Simulation summary

1. Hf2ZrTi2N5 (space group Cm): rev-vdW-DF2 electronic density of states near the Fermi level (within about 0.2 eV) 0.398 states/eV per atom
2. L10 NiFe (space group P4/mmm, No. 123): PW91 electronic density of states near the Fermi level (within about 0.2 eV) 0.591 states/eV per atom, average Fermi velocity 4.808 10⁵ m/s, spin polarization ratio near the Fermi energy -43.89 %, largest on-site spin moment 2.749 μB [lab value: Fe0.5Ni0.5 (alloy, Fm-3m): ordered moment = 2.6 μB (for Fe, neutron diffraction and magnetometry)]
3. MgY2NiAg (space group Cmmm, No. 65), +3% biaxial strain in the (100) plane: BLYP (remark: doubtful) electronic density of states near the Fermi level (within about 0.2 eV) 0.830 states/eV per atom
4. NaGaSSe, sheet: PBEsol electronic density of states near the Fermi level (within about 0.2 eV) 1.376 states/eV per atom
5. zirconium(IV) telluride (ZrTe2) (space group P-3m1, No. 164): vdW-DF2 electronic density of states near the Fermi level (within about 0.2 eV) 0.184 states/eV per atom, average Fermi velocity 2.960 10⁵ m/s
6. Re2AgIn (space group P4/mmm), on the lattice of Re2AgAl: PBE electronic density of states near the Fermi level (within about 0.2 eV) 0.877 states/eV per atom, average Fermi velocity 3.978 10⁵ m/s
7. Sn2Si2CGe3 (space group R3m, No. 160): PBEsol electronic density of states near the Fermi level (within about 0.2 eV) 0.243 states/eV per atom
8. Fe2ZrSi2 (space group I4/mmm), +2.4% biaxial strain in the (001) plane: LDA electronic density of states near the Fermi level (within about 0.2 eV) 0.611 states/eV per atom
9. GaAl2 (space group I4/mmm): LAK (remark: doubtful) electronic density of states near the Fermi level (within about 0.2 eV) 0.325 states/eV per atom
10. PbGe2C (space group P3m1), at 6 GPa: SCAN electronic density of states near the Fermi level (within about 0.2 eV) 0.415 states/eV per atom, average Fermi velocity 7.994 10⁵ m/s
11. ZnVO2S (space group P4/mmm, No. 123): PBE electronic density of states near the Fermi level (within about 0.2 eV) 0.307 states/eV per atom, largest on-site spin moment 0.737 μB
12. Cu2AsBr (space group P3m1, No. 156), -1.5% uniaxial strain along [11-20]: PBE electronic density of states near the Fermi level (within about 0.2 eV) 0.376 states/eV per atom, average Fermi velocity 4.820 10⁵ m/s, E_strained − E_unstrained 0.266 meV/atom, σ (uniaxial, tension positive) -0.285 GPa
13. HfTe2 (space group P-3m1): LDA electronic density of states near the Fermi level (within about 0.2 eV) 0.310 states/eV per atom, average Fermi velocity 5.226 10⁵ m/s
14. K4Cd2CS2 (space group P4/mmm, No. 123), at 1 GPa: PBEsol electronic density of states near the Fermi level (within about 0.2 eV) 0.486 states/eV per atom
15. NaCuGaS3 (space group Imm2), on the lattice of NaCuInS3: PBE electronic density of states near the Fermi level (within about 0.2 eV) 0.531 states/eV per atom
16. ZrNbN2 (space group P4/mmm, No. 123), +2% uniaxial strain along [001]: LDA electronic density of states near the Fermi level (within about 0.2 eV) 0.433 states/eV per atom
17. Ti3VSi4 (space group Pmmm, No. 47): PW91 electronic density of states near the Fermi level (within about 0.2 eV) 0.626 states/eV per atom
18. Sn3Ge2Pb (space group Imm2, No. 44): PBEsol electronic density of states near the Fermi level (within about 0.2 eV) 0.121 states/eV per atom
19. NbWSe2Te2 (space group P3m1, No. 156), +1.2% uniaxial strain along [1-100]: rev-vdW-DF2 electronic density of states near the Fermi level (within about 0.2 eV) 0.566 states/eV per atom, E_strained − E_unstrained 1.188 meV/atom, σ (uniaxial, tension positive) 1.471 GPa
20. sudburyite (PdSb) (space group P63/mmc), +1.5% biaxial strain in the (10-10) plane: PBE electronic density of states near the Fermi level (within about 0.2 eV) 0.466 states/eV per atom, E_strained − E_unstrained 3.052 meV/atom, mean in-plane stress σ∥ (positive = tensile) 1.565 GPa
21. Ge3Si3C2 (space group R3m, No. 160): revPBE electronic density of states near the Fermi level (within about 0.2 eV) 0.156 states/eV per atom
22. Ca2CdGe (space group Fmmm, No. 69), +2% uniaxial strain along [001]: LDA (VWN) electronic density of states near the Fermi level (within about 0.2 eV) 0.360 states/eV per atom
23. PbSiAs2 (space group P3m1, No. 156): rev-vdW-DF2 electronic density of states near the Fermi level (within about 0.2 eV) 0.351 states/eV per atom, average Fermi velocity 6.385 10⁵ m/s
24. TeSe (space group P4/mmm, No. 123), -2.25% uniaxial strain along [110], other dimensions held: LDA (VWN) electronic density of states near the Fermi level (within about 0.2 eV) 0.521 states/eV per atom, average Fermi velocity 14.37 10⁵ m/s
25. MoSnS2Se2 (space group P3m1, No. 156): rev-vdW-DF2 electronic density of states near the Fermi level (within about 0.2 eV) 0.275 states/eV per atom
26. Y2HfNb (space group Pmm2, No. 25): PBE electronic density of states near the Fermi level (within about 0.2 eV) 1.208 states/eV per atom, average Fermi velocity 2.562 10⁵ m/s
27. FeAu2Ni (space group P4/mmm): r2SCAN electronic density of states near the Fermi level (within about 0.2 eV) 0.605 states/eV per atom, average Fermi velocity 4.443 10⁵ m/s, spin polarization ratio near the Fermi energy -41.00 %, largest on-site spin moment 3.229 μB
28. SnP (space group P63/mmc), started as NiAs type: PBE (remark: doubtful) electronic density of states near the Fermi level (within about 0.2 eV) 0.242 states/eV per atom, total energy with respect to the I4mm structure 65.72 meV/atom
29. WGeSi (space group Cmcm, No. 63): SCAN (remark: doubtful) electronic density of states near the Fermi level (within about 0.2 eV) 0.091 states/eV per atom
30. LaNi4Ga (space group P-6m2, No. 187): optB88-vdW electronic density of states near the Fermi level (within about 0.2 eV) 0.587 states/eV per atom
31. NbO2, sheet: rev-vdW-DF2 electronic density of states near the Fermi level (within about 0.2 eV) 0.734 states/eV per atom
32. PtCu2Al3 (space group P4/mmm, No. 123): LDA electronic density of states near the Fermi level (within about 0.2 eV) 0.266 states/eV per atom